Simulation summary

At the r²SCAN+rVV10 level, Pca21-phase HfO₂ doped with 6.25% Al and 6.25% Gd (cation-site basis) and containing 3.12% compensating O vacancies (O-site basis) (stress-free, one quasi-random Hf28Al2Gd2O62 cell, uniform polarization reversal with oxygen crossing the cation planes, through Pbcm) (remark: this method missed its lab check; the polar phase is strongly distorted; real films switch at far lower fields) shows an intrinsic coercive field from the maximum slope of the switching path, forward of 16.1 MV/cm and an intrinsic coercive field for backward switching, from the steepest slope of the energy path of 13.8 MV/cm. At the r²SCAN+rVV10 level, the reaction MoOCl4 → MoOCl3* + Cl* (dissociative adsorption) on bare Pt(111) facet (1.07 nm² cell) (remark: its electronic state is in doubt; the saddle covers only a later part of the step) shows a Bader charge of reacting Mo (TS) of 2.06 e and a Bader charge of reacting Cl (TS) of -0.38 e. According to hybrid DFT (HSE06), the complex formed by a B substitutional on Si and a S substitutional on O in quartz (silica) (P3₂21) (charge +2, spin 1/2, about C1 symmetry, nucleus: Si with 3 O at 1.58 to 1.60 Å and 1 S at 2.36 Å, 2.36 Å from the atom with the most spin) (remark: the isotropic part lacks core polarization) has a ²⁹Si principal hyperfine coupling constant (smallest in magnitude) of 18.5 MHz, an intermediate-magnitude principal value of the ²⁹Si hyperfine tensor of 19.1 MHz and a largest-magnitude principal value of the ²⁹Si hyperfine tensor of 21.1 MHz. At the DD-PBE0 level, substitutional Cl on the O site in amorphous In-Ga-O (In:Ga = 1:5) (at an O site originally bonded to Ga at 1.83 Å, Ga at 1.95 Å, Ga at 1.95 Å) (remark: a learned potential made the glass; not checked against measurements; one site in one model; includes a lasting rearrangement of the glass) shows a Fermi level, counted upwards from the conduction band minimum, at which the ion takes two electrons and parts into a neutral O vacancy and a distant ion (charge +1) of 0.60 eV. At the HSE06 on r²SCAN+rVV10 geometries level, La:HfO₂ in the antipolar Pbca phase, 6.25 cation% La, with compensating V_O on 1.56% of O sites (clamped to the polar phase's (111) plane at -2% biaxial strain, in its own lowest orientation, one quasi-random Hf30La2O63 cell) (remark: not checked against measurements) shows a ΔE relative to the polar Pca2_1 film of -1.8 meV per formula unit. According to rev-vdW-DF2, the band of the Hf-Cl stretch of Cl bonded to Hf (one mode per cell) at the reacting site after the step O-H* + O-HfCl3* → (O)2HfCl2* + HCl (earlier: HfCl4 binds at O-H and loses Cl as HCl) on amorphous InGaZnO₄ with a surface OH density of 6.9 nm⁻² (1.2 nm² cell) (remark: such values missed their lab check in r2SCAN+rVV10; one small patch, and a learned potential made the glass; the product may have lower forms; less sure, as it couples to atoms that were held) has a harmonic vibrational wavenumber ν̃ of 335 cm⁻¹. At the DFT (r2SCAN) level, an In atom (bonded to 5 O; to 6 O without the defect; 2.66 Å from the defect) at an O vacancy (charge +2; the missing O was bonded to 4 In; nearest metals In at 2.3 Å, In at 2.3 Å, In at 2.5 Å, In at 2.7 Å and Ga at 3.8 Å) in amorphous In-Ga oxide (In:Ga = 2:1) (remark: such values missed their lab check, which had only other elements; a learned potential made the glass) shows a ¹¹⁵In nuclear quadrupole coupling constant (C_Q) of 397 MHz and an asymmetry parameter of the nuclear quadrupole interaction of 0.22. According to r²SCAN+rVV10, a free-standing (101) film of 6 cation layers cut from anatase (I41/amd) TiO2 (2×1 cell, bare, doped with 1 Ba for Ti and 1 O vacancy per 39 Å² cell, dopants in the outermost cation layer) (remark: not checked against measurements; the k-mesh can miss a band edge) has a vacuum level on the side nearer the dopants minus the valence band edge energy of 5.17 eV, an ionisation energy of the far face of 7.67 eV, an electron affinity (EA) at the face closest to the dopants of 2.55 eV, an E_vac − E_CBM at the far surface of 5.06 eV and a computed electronic band gap (counting any surface states) of 2.62 eV. According to DFT (r2SCAN), an O atom (bonded to 2 Ga and 1 Zn at 1.84 to 1.95 Å) (the lower in coupling of 2 such) in amorphous Ga-Zn mixed oxide with a molar Ga-to-Zn ratio of 1:2 (defect-free, quenched sample 4) (remark: such values missed their lab check; a learned potential made the glass) has a C_Q(¹⁷O) of 3.84 MHz and an asymmetry parameter of the nuclear quadrupole interaction of 0.36. At the LAK on r²SCAN geometries level, an In atom (neighbours O at 2.06, 2.07, 2.16, 2.23 and 2.31 Å; nearest metal Zn at 3.20 Å; 3.67 Å from the defect) at an O vacancy (charge +2; the missing O was bonded to 2 In and 2 Zn; nearest metals Zn at 2.1 Å, Zn at 2.2 Å, In at 2.3 Å, In at 2.8 Å and In at 3.3 Å) in amorphous In-Zn mixed oxide with a molar In-to-Zn ratio of 1:1 (remark: such values missed their lab check, which had only other elements; a learned potential made the glass) shows a ¹¹⁵In nuclear quadrupole coupling constant (C_Q) of 236 MHz and an asymmetry parameter of the nuclear quadrupole interaction of 0.60. According to ωB97M-V/SMD//B3LYP-D4, the first transition state in the aqueous oxidation of the Si-Si bond of Si(OH)3-Si(SiH3)2GeH3 (a cluster model of SiGe) by peracetic acid (3 further explicit waters, etchant at 1 mol/L, multistep oxidation; at this point: Si-O forms and H transfer) has a Si-Si Wiberg bond order (bond to the leaving group) of 0.84, an IAO charge on the central Si atom of 1.56 e, an IAO-derived partial atomic charge on the Si being displaced of -0.23 e and a Wiberg bond index of the forming Si–O bond of 0.23. At the PBEsol on rescaled r²SCAN geometries level, vacancy-trapped sulfur in W (tungsten) (Pm3̄n) (the lowest of the inequivalent W sites, S next to 8 W, including the vacancy's formation, S taken from S2 gas) (remark: not checked against measurements) shows a solution energy E_sol excluding zero-point energy of 0.89 eV and a heat of solution with the ZPE correction calculated in r2SCAN of 0.91 eV. According to r²SCAN+rVV10, the removal of one surface atom as SiF2(g) on initially unpassivated silicon (111), 2×2 adatom model with rest atoms, after adsorbing 3.9 fluorine atoms per nm² (1.53 nm² cell) (remark: not checked against measurements; an upper bound) has a ΔE_removal at the most favorable site found, with any ligands drawn from the surface of 3.55 eV. According to optB88-vdW//rev-vdW-DF2, CHCHCHCHCHCO adsorbed on Rh(100) (remark: the same calculation in rev-vdW-DF2 missed its lab check) has a formation energy taking CH₄(g), H₂O(g) and H₂(g) as reference states of 4.85 eV. According to B2GP-PLYP-D3(BJ)//ωB97X-D3(BJ), the gas-phase ion-pair formation e⁻ + InCl2(NMe2) → InCl2⁻ + NMe2⁺ (rearranged) + e⁻ (remark: not checked against measurements) has a thermodynamic energy threshold E_thr at 0 K of 4.79 eV. At the DFT (r2SCAN) level, a Na substitutional on C in 4H-silicon carbide (4H polytype, hexagonal (h) C site, charge +2, 1 unpaired electron, Na relaxed off the site, like an interstitial beside a vacancy) shows a Na displacement from the ideal lattice site of 1.20 Å. According to DD-PBE0 on HSE06 geometries, the complex formed by an Al substitutional on Hf and a Si substitutional on Hf in HfZrO₄ (HZO) (Pc) (polar orthorhombic phase, Hf and Zr in alternate (001) planes, charge 0, spin 1/2, about C1 symmetry, nucleus: Hf with 7 O at 2.05 to 2.37 Å, 3.6 Å from the atom with the most spin) (remark: a lower, rearranged state exists; the isotropic part lacks core polarization) has a Hf-177 isotropic HFCC of -7.22 MHz and a ¹⁷⁷Hf anisotropic hyperfine parameter b (A∥ = a + 2b) of 0.74 MHz. At the hybrid DFT (HSE06) level, an O vacancy close to the o-HfO₂(100)/a-SiO₂ heterointerface (5.8 Å into the orthorhombic HfO2 from interface 1, at a site bonded to 3 Hf) (remark: one site in one model) shows a total spin magnetisation in charge state +1 of 1 μ_B, a shortest Hf···Hf separation across the vacancy, charge state +1 of 3.60 Å and a largest Hirshfeld-projected spin on any one atom, an Hf atom, charge state +1 of 0.27 μ_B. According to PBE0-D3(BJ) on r²SCAN+rVV10 geometries, the reaction Ti-O + NH3 → Ti-NH2 + H-O of one molecule with one Ti-O bond in TiSi₂O₆ in the amorphous state (at one 1.82 Å bond picked for a low transition state, with the attacked Ti bonded to 4 O, and the leaving O to 2 Ti at an angle of 131° to the bond) (remark: barely checked against measurements; a learned potential made the glass; other bonds change too; probably about 0.2 eV too low, to judge by coupled cluster on molecules; the search is unsure in glasses with a metal; a higher saddle may lie on the way) has a reaction barrier measured from the free molecule and the empty glass of 0.13 eV and an energy barrier relative to the most stable pre-reaction complex at the bond of 1.00 eV. At the HSE06 ΔSCF level, an O atom (bonded to 1 In at 2.02 Å and 2 Hf at 2.05 to 2.17 Å; 2.3 Å from the defect's centre; 0.3 Å into the amorphous In3GaZn2O8 from the interface) at an O vacancy (charge +2; 0.7 Å into the amorphous In3GaZn2O8 from the interface) in a stack of amorphous HfO2 on amorphous In3GaZn2O8 (remark: atoms' shifts narrowly missed their lab check; one small model of the interface) shows an O 1s core-level shift (CLS) referenced to the same atom in the defect-free cell of 0.78 eV. At the DFT (r2SCAN) level, an In atom (bonded to 5 O; 3.09 Å from the defect) at interstitial H (charge +1; as a hydroxyl; nearest metals In at 2.6 Å, In at 2.7 Å, In at 2.7 Å, In at 3.0 Å and In at 3.1 Å) in amorphous In-Ga-Zn oxide (In:Ga:Zn = 4:1:1) (remark: such values missed their lab check, which had only other elements; a learned potential made the glass) shows a ¹¹⁵In nuclear quadrupole coupling constant (C_Q) of 352 MHz and an asymmetry parameter of the nuclear quadrupole interaction of 0.10. At the TASK level, P on Si's site with added H near the interface of nitrided SiO2 on the polar faces of 4H-SiC (0.7 Å into the 4H-SiC from interface 1, the Si face, (0001), of 4H-SiC against nitrided SiO2) (remark: one site in one model; shallow levels aren't counted) shows a stable charge state at the VBM of 4H-SiC of 2 e and a q(E_F = E_C), 4H-SiC of 0.00 e. At the r²SCAN+rVV10 with HSE06 band edges level, a Fe substitutional on Ga in GaAlSb₂ (P4̄m2) (an ordered alloy) (remark: such peaks were too low in GaN; this method missed its lab check on levels) shows a vertical emission energy for radiative electron capture by the 0 state of 0.51 eV. At the r²SCAN+rVV10 level, a slab of Pca2_1 Hf₀.₅Zr₀.₅O₂(111) in contact on both sides with the (111) surface of short-circuited rhodium electrodes (6 cation planes thick, ordered alloy, fcc Rh strained to fit the film, abrupt single-domain model, polarization counted from cubic fluorite, with 1/2 O removed and 1/2 N added for each outermost cation at its top interface, polarized away from the top interface) (remark: not checked against measurements) shows an out-of-plane electric field in the film (negative when opposite to the polarization) of 2.2 MV/cm.